[HSEsol] manganese rhenium oxide Mn3ReO6 (P2_1/c, No. 14), (010) face, 5.2 Å film (remark: not the ground state): net magnetization = 1.40 μ_B/atom
[r²SCAN+SOC] intermetallic Pt2Pd2Sn(001) surface (C2/m, No. 12), 13.3 Å film: E_vac − EF = 5.07 eV
[DFT-LDA] intermetallic Fe2Al3(001) surface (I4/mmm, No. 139), 21.4 Å film: DOS within ~0.2 eV of EF = 0.858 states/eV per atom, maximum spin magnetic moment on a single atom = 0.000 μ_B
[GGA-PBEsol] intermetallic Sr3AgIn, (001)-cut slab, about 11 Å thick ({110} on the underlying tetragonal axes), with Ga for the outermost In (remark: doubtful): DOS within ~0.2 eV of EF = 0.993 states/eV per atom